DFT results

MgCuZn2Se4(100) surface in I-42m, #121, 5.6 Å slab / HSE (remark: doubtful: it includes the strain energy of another functional's geometry) / surface energy per unit area 0.9 J m⁻²
iron orthovanadate (FeVO4) in Pnc2, #30, point defect Pb(Fe), 1/4 substitution / HSE (remark: not the ground state; doubtful: it includes the strain energy of another functional's geometry) / substitution energy E_sub 3.0 eV
CoPd2 in C2/m, #12 / HSE / magnetic moment per atom 0.9 μ_B/atom
MoW5Ir4Ni2 in Cm, #8 / GGA-PBEsol / calculated VBM–CBM gap 0.0 eV